Calculated properties

LuRuZn4 in F-43m was studied in HISS, where its calculated band gap equals 0.00 eV.
Within PBEsol+D3, Ag2SrS2 in I4/mmm is found to have a CBM effective mass of 0.15 m₀.